PBE gives BeBa2P2 (space group Ibam) a net magnetic moment μ of 0.00 μB per atom.
r²SCAN predicts that Eu2HF4 (space group R-3m) has a net magnetic moment μ of 2.00 μB per atom.
PBE gives GaBa2GeN (space group P21/m) a net magnetic moment μ of 0.00 μB per atom.
r²SCAN predicts that Ti2NiSb6 (space group I4/m) has a net magnetic moment μ of 0.07 μB per atom.
r²SCAN predicts that UNi2Be3 (space group P6/mmm) (remark: the magnetic order is undecided) has a net magnetic moment μ of 0.44 μB per atom.
PBE gives U2BC (space group C2/m) a net magnetic moment μ of 0.00 μB per atom.
r²SCAN+U predicts that Cs4NiO2Cl3 (space group P21/m) (remark: the magnetic order is undecided) has a net magnetic moment μ of 0.10 μB per atom.
r²SCAN+rVV10 gives CsSrI3 (space group P63/mmc) a net magnetic moment μ of 0.00 μB per atom.
r²SCAN gives Rb2AgF5 (space group P4/mmm) a net magnetic moment μ of 0.00 μB per atom.
r²SCAN gives CeNaO2 (space group I41/amd) a net magnetic moment μ of 0.00 μB per atom.
r²SCAN+U+rVV10 gives FePCl8 (space group Pbcm) a net magnetic moment μ of 0.00 μB per atom.
r²SCAN gives Ga3Ni4Co2Ta3 (space group I4/mmm) a net magnetic moment μ of 0.00 μB per atom.
r²SCAN+rVV10 predicts that TcRbCl5 (space group C2/c) has a net magnetic moment μ of 0.00 μB per atom.
r²SCAN gives MgSO3·5H2O (space group P1) a net magnetic moment μ of 0.00 μB per atom.
r²SCAN+rVV10 gives BiBaCs (space group P-62m) a net magnetic moment μ of 0.00 μB per atom.
r²SCAN+rVV10 gives TaK3S4 (space group Pnma) a net magnetic moment μ of 0.00 μB per atom.
r²SCAN+U gives Mo2O3 (space group R-3c) a net magnetic moment μ of 0.00 μB per atom.
r²SCAN+rVV10 predicts that VRbF6 (space group F-43m) has a net magnetic moment μ of 0.00 μB per atom.
PBE predicts that NiTbGe2 (space group Cmcm) (remark: 4f moments left out) has a net magnetic moment μ of 0.00 μB per atom.
r²SCAN predicts that Rb2AgC2N2 (space group P-1) has a net magnetic moment μ of 0.00 μB per atom.
r²SCAN gives Nb3Cr2Na5O10 (space group P3m1) a net magnetic moment μ of 0.00 μB per atom.
r²SCAN predicts that Cr8CdGe3Se16 (space group R3m) has a net magnetic moment μ of 0.86 μB per atom.
r²SCAN gives Tl4(OCN)Cl3 (space group R3m) a net magnetic moment μ of 0.00 μB per atom.
r²SCAN gives ThGdSbO2 (space group Cmce) a net magnetic moment μ of 0.00 μB per atom.
r²SCAN+D4 gives (C2H6O)2(Br2) (space group C2) a net magnetic moment μ of 0.00 μB per atom.
HSEsol gives RbTlZn2F6 (space group Fm-3m) a net magnetic moment μ of 0.00 μB per atom.
r²SCAN gives VCsTeO6 (space group Ima2) a net magnetic moment μ of 0.00 μB per atom.
PBE gives AuScO2 (space group P63/mmc) a net magnetic moment μ of 0.00 μB per atom.
HSE06 predicts that NaLi5C3O9 (space group Pm) has a net magnetic moment μ of 0.00 μB per atom.
r²SCAN gives Th2Si (space group I4/mcm) a net magnetic moment μ of 0.00 μB per atom.
r²SCAN predicts that YMgCu (space group P-62m) has a net magnetic moment μ of 0.00 μB per atom.
r²SCAN+rVV10 gives Pd3Cs2Se4 (space group Fmmm) a net magnetic moment μ of 0.00 μB per atom.